1. am-Al2O3 with a surface OH concentration of 7.2 per nm², F atom (bonded to Xe, and to Al of the surface) of intact adsorbed XeF2, adsorbed at an areal density of 0.90/nm²: r2SCAN+rVV10 (remark: one small patch, and a learned potential made the glass; the surface is metastable, as it has a lower form; at best metastable, as a reacted form is lower) r(F-Xe) 2.13 angstrom, adsorbate–substrate bond distance d(F–Al) 1.94 angstrom, perpendicular height above the outermost heavy atom of the adsorbate-free substrate -0.2 angstrom